First-principles data

r²SCAN gives Os₆Yb₄O₁₉ (I23) an osmium electric field gradient (Vzz) of 21.5 ×10²¹ V/m², a quadrupole asymmetry parameter for osmium of 0.81, an Os NQCC (absolute value) of 446 MHz and a highest-frequency Os NQR line of 247 MHz. r²SCAN with HSE06 band edges gives Sc(Al) in ordered Sc₀.₂₅Al₀.₇₅N (Cm) (2a position (0.75, 0, 0.42), optimal growth conditions for forming this defect) a formation energy ΔEf with the Fermi level at the center of the bandgap of 0.58 eV.